DFT results

Cr4GeSe8 (space group R-3m) | r2SCAN | saturation magnetization 0.42 T | Fermi-level spin polarization 68 %
Nb2Te (space group P4/nmm) | r²SCAN+rVV10 | reflectance at a wavelength of 450 nm 46 % | reflectance at a wavelength of 550 nm 51 % | reflectance at a wavelength of 633 nm 56 % | reflectance at a wavelength of 650 nm 56 %